DFT results

According to rev-vdW-DF2, ring-opening reaction of cyclo[C(C)CCHCHCHCH]* to adsorbed CCHCHCHCHCC over Ru(10-15) (remark: not checked against measurements) has a reaction energy E_rxn, non-interacting separate adsorbates of 0.28 eV.

At the r2SCAN+rVV10//rev-vdW-DF2 level, the reaction OSiO* → SiO* + O* on Al/Sc-terminated Al3Sc(111) (remark: not checked against measurements) shows a reaction energy E_rxn, non-interacting separate adsorbates of -0.23 eV.

According to r2SCAN+rVV10, the reaction MoO2Cl2 → MoO2Cl* + Cl* at a full inhibitor layer of diethyl sulfide (bound by Et2S → C2H5S* + C2H5*; 2.6 per nm²), less one molecule per cell, on bare (110) face of molybdenum (surface cell area 1.54 nm²) (remark: not checked against measurements; the reference layer relaxed to a lower form) has a ΔEr for forming the adsorbed products from the non-interacting reactants of -5.02 eV.

According to rev-vdW-DF2, the reaction CH3NCH2* → CH3NCH* + H* on Si-terminated NiSi2(111) (remark: not checked against measurements) has a reaction energy E_rxn, non-interacting separate adsorbates of 0.32 eV.

According to RPBE//rev-vdW-DF2, the reaction Ni(EtCp)2* → Ni(cyclo[C(CHCH3)CHCHCHCH])(EtCp)* + H* on Ni(111) (remark: this method puts whole depositions too far uphill) has a reaction energy E_rxn, non-interacting separate adsorbates of -0.08 eV.

At the r2SCAN+rVV10 level, the reaction Si-H + H2O → Si-OH + H2 of one molecule with one Si-H bond in hydrogenated amorphous silicon carbonitride (SiCN:H) with 39% H (modelled as Si36N22C28H54) (at one 1.49 Å bond picked as typical, with the attacked Si bonded to 1 H, 1 N and 2 C, and the leaving H to 1 Si) (remark: this method missed its lab check on reaction energies; the glass is a bond-switching model) shows a reaction energy (relative to the gas-phase molecule and pristine glass, by-product in the gas phase, negative if exothermic) of -1.01 eV.

According to ωB97M-V//r2SCAN+rVV10, the reaction O-[C5H13O2Si]* + Mo(NtBu)2(NMe2)2 → O-Mo(NtBu)2(NMe2)* + [C5H13O2Si]NMe2 (Mo(NtBu)2(NMe2)2 = bis(tert-butylimido)bis(dimethylamido)molybdenum) at a full inhibitor layer of trimethoxy(propyl)silane (bound by Si(nPr)(OMe)3 + H* → SiC5H13O2* + CH4O; 2.8 per nm²), less one molecule per cell, on amorphous SiO2 with 4.1×10¹⁴ OH/cm² (surface cell area 1.45 nm²) (remark: not checked against measurements; one patch of a glass that a learned potential made; the separated products may be too high; the slab has a lower form) has a reaction energy including product desorption, relative to the separated reactants of 0.56 eV.

According to rev-vdW-DF2, the surface reaction CH3CCH_ads → CH3CC_ads + H_ads on single-crystal Ir(111) (remark: not checked against measurements) has a reaction energy E_rxn, non-interacting separate adsorbates of 0.49 eV.

According to r2SCAN+rVV10, the reaction P-O + HCl → P-Cl + H-O of one molecule with one P-O bond in amorphous phosphosilicate with a 1:8 phosphorus-to-silicon atom ratio (represented by Si32P4O74) (at one 1.58 Å bond between the attacked P (bonded to 4 O) and the leaving O (bonded to 1 P and 1 Si, bond angle 137°), selected for its low transition state) (remark: this method missed its lab check on reaction energies; the glass is a bond-switching model) has an energy change on reaction, starting from the free gas and the gas-free glass (negative when favoured) of -0.04 eV.

At the RPBE//rev-vdW-DF2 level, the reaction HCN* → CH* + N* on Ni/Si-terminated NiSi(111) (remark: not checked against measurements) shows a reaction energy E_rxn, non-interacting separate adsorbates of -0.05 eV.

According to rev-vdW-DF2//r2SCAN+rVV10, the reaction O-H* + SiMe2(nBu)(NMe2) → O-SiMe2(nBu)* + HNMe2 (SiMe2(nBu)(NMe2) = butyl(dimethylamino)dimethylsilane) on amorphous Al2O3 with 7.2×10¹⁴ OH/cm² (surface cell area 2.22 nm²) (remark: not checked against measurements; one patch of a glass that a learned potential made; the slab has a lower form) has a ΔEr for forming the adsorbed products from the non-interacting reactants of -1.44 eV, a reaction energy including product desorption, relative to the separated reactants of -1.07 eV and an energy required to desorb the gaseous product of 0.37 eV.

According to rev-vdW-DF2//r2SCAN+rVV10, the reaction HfCl4 → HfCl3* + Cl* at a full inhibitor layer of isopropanol (bound by iPrOH → C3H7O* + ½ H2; 4.0 per nm²) on bare (110) face of tungsten (surface cell area 1.48 nm²) (remark: not checked against measurements; the inhibitors move aside, over an unknown barrier) has a ΔEr for forming the adsorbed products from the non-interacting reactants of -0.75 eV.

According to HSE06-D3(BJ)//r2SCAN+rVV10, the reaction OH* + Hacac → acac* + H2O (Hacac = acetylacetone (enol)) on wurtzite CoO(0001) with 5.7 bridging OH per nm² (a model of native cobalt oxide) (surface cell area 1.40 nm²) (remark: not checked against measurements) has a ΔEr for forming the adsorbed products from the non-interacting reactants of -1.45 eV, a reaction energy including product desorption, relative to the separated reactants of -0.50 eV and an energy required to desorb the gaseous product of 0.95 eV.

At the r2SCAN+rVV10//rev-vdW-DF2 level, the dissociation of adsorbed AlHCl2 into adsorbed AlCl2 and H on the Al/Ni-terminated NiAl(110) surface (remark: this method puts whole depositions too far uphill) shows a reaction energy E_rxn, non-interacting separate adsorbates of -0.15 eV.

At the optB88-vdW//rev-vdW-DF2 level, CHCC* → CH* + C2* on the Si-terminated C49-TiSi2(021) surface (a < c < b) (remark: not checked against measurements) shows a reaction energy E_rxn, non-interacting separate adsorbates of 0.21 eV.

According to r2SCAN+rVV10, the reaction Al-O + H2O → Al-OH + H-O of one molecule with one Al-O bond in amorphous Zr2Al2O7 network (arithmetic mean across 3 typical bonds) (remark: this method missed its lab check on reaction energies; a learned potential made the glass; the search is unsure in glasses with a metal; many such bonds gave no path; at some sites the attacked bond doesn't fully break) has an energy change on reaction, starting from the free gas and the gas-free glass (negative when favoured) of 0.62 eV.

At the r2SCAN+rVV10 level, the reaction CH3* → CH2* + H* (decomposition of an adsorbed fragment; the group's H moves to a surface Si atom that is two bonds from its site) at two neighbouring top atoms (Si-CH3 and bare Si) on otherwise H-covered 4H-SiC(0001) (0.98 nm² cell) (remark: not checked against measurements) shows an energy of the products relative to the reactants of 0.54 eV.

At the r2SCAN+rVV10//rev-vdW-DF2 level, the surface reaction Al(CH3)3* + TaF5* ⟶ Al(CH3)3F* + TaF4* on the Al-terminated Al3Ta(110) slab (remark: this method puts whole depositions too far uphill) shows a reaction energy E_rxn, non-interacting separate adsorbates of 0.16 eV.

According to r2SCAN+rVV10//rev-vdW-DF2, the reaction CH3N* → CH3* + N* on Si-terminated NbSi2(10-12) (remark: not checked against measurements; the surface itself rearranges) has a reaction energy E_rxn, non-interacting separate adsorbates of -0.39 eV.

At the optB88-vdW//r2SCAN+rVV10 level, the reaction O-H* + HfCp2Cl2 → O-Hf(C5H5)2Cl* + HCl (HfCp2Cl2 = dichlorobis(cyclopentadienyl)hafnium) at a full inhibitor layer of bis(dimethylamino)dimethylsilane (bound by SiMe2(NMe2)2 + H* → SiC4H12N* + C2H7N; 1.7 per nm²) on amorphous HfO2 with 6.7×10¹⁴ OH/cm² (surface cell area 1.19 nm²) (remark: not checked against measurements; one patch of a glass that a learned potential made) shows a reaction energy including product desorption, relative to the separated reactants of 1.08 eV.

At the RPBE//rev-vdW-DF2 level, the reaction CH3F* → CH3* + F* on N/Ti-terminated TiN(100) (remark: not checked against measurements) shows a reaction energy E_rxn, non-interacting separate adsorbates of -1.82 eV.

According to r2SCAN+rVV10, the reaction [C2H3O2]* + Ru(PhEt)(Et-chd) → [C2H3O2]Ru(PhEt)* + Et-chd (Ru(PhEt)(Et-chd) = (1-ethyl-1,4-cyclohexadiene)(ethylbenzene)ruthenium) at a full inhibitor layer of acetic acid (bound by AcOH + NH2* → C2H3O2* + NH3; 4.3 per nm²) on amorphous Si3N4 surface with 4.3 NH2 nm⁻² and 4.3 NH nm⁻² (surface cell area 1.16 nm²) (remark: not checked against measurements; its edge-sharing tetrahedra may be unusually reactive; one patch of a glass that a learned potential made; the slab has a lower form) has a reaction energy including product desorption, relative to the separated reactants of 1.94 eV.

At the r2SCAN+rVV10//rev-vdW-DF2 level, the reaction Rh(CH2CHCH2)(CO)2* → Rh(CH2CHCH2)(CO)* + CO* on Rh(111) (remark: this method puts whole depositions too far uphill; the slab's lower magnetic state isn't used) shows a reaction energy E_rxn, non-interacting separate adsorbates of -0.10 eV.

At the r2SCAN+rVV10//rev-vdW-DF2 level, the surface reaction SiFCH3* → SiCH3* + F* on the Si-terminated IrSi(011) surface (axes b < a < c) (remark: not checked against measurements) shows a reaction energy E_rxn, non-interacting separate adsorbates of 0.06 eV.